Calculated properties

Within MACE-MPA-0 (machine-learned potential), tetragonal Sn4Ni [I4/mmm, No. 139] (+2.4% biaxial strain parallel to (001)) is found to have a volume per atom of 25.2 A^3/atom.